First-principles data

According to PBEsol, Sc2TiN2 (R-3m) (at the lattice parameters of Sc2ZrN2) has an out-of-plane (c-axis) ρλ product of 90.48 10⁻¹⁶ Ω m².

At the PBEsol level, MgYSiGe2 (P3m1) (at the lattice parameters of MgYGaGe2) shows an out-of-plane (c-axis) ρλ product of 24.37 10⁻¹⁶ Ω m².

According to r2SCAN, Ti4HfRu (P4/mmm) has an out-of-plane (c-axis) ρλ product of 18.84 10⁻¹⁶ Ω m².

At the r2SCAN level, RuAl5 (P-3m1) shows an out-of-plane (c-axis) ρλ product of 7.330 10⁻¹⁶ Ω m².

At the WC level, InSn (P4/mmm) shows an out-of-plane (c-axis) ρλ product of 8.873 10⁻¹⁶ Ω m².

At the r2SCAN level, SrPd2P2 (I4/mmm) shows an out-of-plane (c-axis) ρλ product of 10.06 10⁻¹⁶ Ω m².

At the r2SCAN level, ordered RuSi0.5Ge1.5 (P3m1) (at the lattice parameters of Sn2SiGe3) (remark: doubtful: a control may not isolate what it is meant to, or may not be quite as described) shows an out-of-plane (c-axis) ρλ product of 135.4 10⁻¹⁶ Ω m².

According to r2SCAN, Sc3Ru2Ga (P4/mmm) has an out-of-plane (c-axis) ρλ product of 17.98 10⁻¹⁶ Ω m².

At the r2SCAN level, VRh2Pt (P4/mmm) shows an out-of-plane (c-axis) ρλ product of 8.966 10⁻¹⁶ Ω m².

According to r2SCAN, ScNi2P2 (I4/mmm) has an out-of-plane (c-axis) ρλ product of 13.95 10⁻¹⁶ Ω m².

At the r2SCAN level, LaTi3 (P-6m2) shows an out-of-plane (c-axis) ρλ product of 24.30 10⁻¹⁶ Ω m².

According to PBEsol, Ti2S (P63/mmc) (at the lattice parameters of Zr2S) has an out-of-plane (c-axis) ρλ product of 19.95 10⁻¹⁶ Ω m².

At the PBEsol level, HfPdNi2Ge2 (P4mm) (+3% (001) biaxial strain) shows an out-of-plane (c-axis) ρλ product of 12.06 10⁻¹⁶ Ω m², an E_strain of 9.812 meV atom⁻¹ and a ⟨σ_∥⟩ (tension positive) of 3.631 GPa.

At the PBEsol level, Au2InZn3 (P-4m2) (at the lattice parameters of Au2InAl3) shows an out-of-plane (c-axis) ρλ product of 9.342 10⁻¹⁶ Ω m².

According to r2SCAN, PdAuSn (I4mm) (at the lattice parameters of AgAuSn) has an out-of-plane (c-axis) ρλ product of 12.04 10⁻¹⁶ Ω m².

According to PBEsol, LaCuTe (P-6m2) has an out-of-plane (c-axis) ρλ product of 71.37 10⁻¹⁶ Ω m².

At the r2SCAN level, CaNb2Ru3 (P4/mmm) shows an out-of-plane (c-axis) ρλ product of 30.72 10⁻¹⁶ Ω m².

According to PBEsol, HfMo2C2N (P3m1) has an out-of-plane (c-axis) ρλ product of 151.0 10⁻¹⁶ Ω m².

At the PBEsol level, PtPdNi2Si2 (P4mm) (-1.6% uniaxial strain along [001]) shows an out-of-plane (c-axis) ρλ product of 31.76 10⁻¹⁶ Ω m², an E_strain of 2.692 meV atom⁻¹ and a uniaxial stress σ (positive in tension) of -4.384 GPa.

At the PBEsol level, BaIr (R-3m) shows an out-of-plane (c-axis) ρλ product of 73.99 10⁻¹⁶ Ω m².

According to r2SCAN, SrZnCuGe2 (I-4m2) has an out-of-plane (c-axis) ρλ product of 23.50 10⁻¹⁶ Ω m².

According to PBEsol, NiCuIn4 (P4/mmm) (on the lattice of NiAgIn4) has an out-of-plane (c-axis) ρλ product of 11.37 10⁻¹⁶ Ω m².

According to r2SCAN, Mg4La (I4/m) has an out-of-plane (c-axis) ρλ product of 21.73 10⁻¹⁶ Ω m².

According to PBEsol, Y3PtZn2 (P-3m1) (on the lattice of Sc3PtZn2) has an out-of-plane (c-axis) ρλ product of 15.09 10⁻¹⁶ Ω m².

According to r2SCAN, LaRh2Zn3 (P6/mmm) has an out-of-plane (c-axis) ρλ product of 8.887 10⁻¹⁶ Ω m².

According to SOGGA, Au4Si (I-42m) has an out-of-plane (c-axis) ρλ product of 31.11 10⁻¹⁶ Ω m².

According to PBEsol, TiTaCu (P4/nmm) (on the lattice of TiWCu) has an out-of-plane (c-axis) ρλ product of 17.96 10⁻¹⁶ Ω m².

According to PBEsol, W3Rh2Pt (P4/mmm) has an out-of-plane (c-axis) ρλ product of 17.80 10⁻¹⁶ Ω m², a Hill-averaged Poisson ratio of 0.269, a longitudinal sound speed in the polycrystalline material of 5.582 km/s, an aggregate shear-wave velocity V_S of 3.137 km/s and a Debye temperature from elastic constants of 424.7 K.

At the r2SCAN level, CaLa2Zn (P4/mmm) shows an out-of-plane (c-axis) ρλ product of 19.84 10⁻¹⁶ Ω m².

At the PBEsol level, TaNbNi2 (P4/mmm) shows an out-of-plane (c-axis) ρλ product of 6.135 10⁻¹⁶ Ω m².

At the r2SCAN level, SrRuCuSi2 (I-4m2) shows an out-of-plane (c-axis) ρλ product of 22.23 10⁻¹⁶ Ω m².

At the r2SCAN level, Hf2ZrRh (P4/mmm) shows an out-of-plane (c-axis) ρλ product of 11.63 10⁻¹⁶ Ω m².